{"compound": "Rh3CuBe2", "space_group": "P4/mmm", "method": "r2SCAN", "density ρ [g/cm^3]": 9.56, "ΔE vs. competing phases [meV/atom]": 43, "cohesive energy (E_coh) [eV per atom]": 5.01, "total DOS at the Fermi energy [per eV per atom]": 0.91}
{"compound": "MoReCl7", "space_group": "C2/m", "method": "r2SCAN+rVV10", "magnetization M [μ_B/atom]": 0.00}
{"compound": "MoRh5IrB3", "space_group": "Cmc21", "method": "r2SCAN", "mean atomic volume [Å^3/atom]": 11.9}
{"compound": "MnI2·2H2O", "space_group": "C2/m", "method": "r2SCAN+rVV10", "highest magnetic moment on any atom [μB]": 4.10, "magnetization [T]": 0.00, "energy by which FM order is favored over the best competing order [meV per magnetic atom]": -5}
{"compound": "NiCoFe4O8", "space_group": "R3m", "method": "r2SCAN linear response", "spin stiffness D from linear-response theory [meV Å²]": 284}
{"compound": "LiIrB", "space_group": "Fddd", "method": "PBE", "density ρ [g/cm^3]": 9.26, "cohesive energy (E_coh) [eV per atom]": 5.38, "total DOS at the Fermi energy [per eV per atom]": 0.18}
{"compound": "Ba2FeSnO6", "space_group": "I4mm", "method": "r2SCAN", "energy by which FM order is favored over the best competing order [meV per magnetic atom]": 7}
{"compound": "RbNbF6", "space_group": "P42/mcm", "method": "r2SCAN", "magnetization M [μ_B/atom]": 0.00}